DFT results

Calculations on interstitial H near the interface of amorphous Al2O3 on SnO(001) (4.9 Å into the amorphous Al2O3 from interface 2, bonded to 1 O at charge +1, bonded to 2 Al at charge -1) with HISS (remark: one site in one model; one charge is only metastable; the same calculation in HSE06 missed its lab check) yield a transition level above valence band of SnO (+1/0) of 1.84 eV.